WC gives TaNbSe5 (I4mm, no. 107) (under an applied pressure of 2 GPa) a calculated band gap of 0.0 eV.

PBE predicts that SnGeSi4 (Cm, no. 8) ([100] axis strained uniaxially by +1.6%) has a calculated band gap of 0.0 eV.